Computed values

| Compound | Space group | Case | Theory | Remark | Isotropic ²⁹Si hyperfine coupling a [MHz] | Axial ²⁹Si hyperfine coupling b (A∥ = a + 2b) [MHz] |
|---|---|---|---|---|---|---|
| 4H-carborundum | - | Au(i), 4H polytype, charge +2, spin 1/2, about Cs symmetry, nucleus: Si with 4 C at 1.83 to 1.90 Å, 1.83 Å from the atom with the most spin | HSE | the isotropic part lacks core polarization | 21.8 | 0.26 |
| elemental silicon | - | nearest-neighbor S(Si)–Ni(i) pair, charge +1, spin 1/2, about C1 symmetry, nucleus: Si with 4 Si at 2.34 to 2.36 Å, 7.01 Å from the atom with the most spin | HSE | the isotropic part lacks core polarization | -16.9 | -0.83 |
| α-quartz silicon(IV) oxide | P3_221, #154 | nearest-neighbor B(Si)–K(i) pair, charge +1, spin 1/2, about C1 symmetry, nucleus: Si with 4 O at 1.60 to 1.62 Å, 3.78 Å from the atom with the most spin | DD-PBE0 on HSE06 geometries | the isotropic part lacks core polarization | 1.77 | -0.32 |
| h-boron nitride | P6_3/mmc, #194 | nearest-neighbor C(N)–Si(B) pair, at the measured lattice, charge +1, spin 1/2, about Cs symmetry, nucleus: Si with 3 N at 1.67 to 1.94 Å and 1 C at 1.74 Å, part of the defect, 1.74 Å from the atom with the most spin | PBEsol on HSE06 geometries | the isotropic part lacks core polarization | 29.6 | -3.83 |
| HfSiO4 | I41/amd | B on Si's site next to a vacancy of O, charge 0, spin 1/2, about Cs symmetry, nucleus: Si with 4 O at 1.62 to 1.64 Å, 2.95 Å from the atom with the most spin | PBEsol on HSE06 geometries | the isotropic part lacks core polarization | -37.6 | -0.71 |
| β-trisilicon tetranitride | P6_3/m, #176 | Tc(Si), charge 0, spin 1/2, about Cs symmetry, nucleus: Si with 4 N at 1.71 to 1.75 Å, 3.27 Å from the atom with the most spin, mean of 2 alike | DD-PBE0 on HSE06 geometries | the isotropic part lacks core polarization | -23.1 | -1.73 |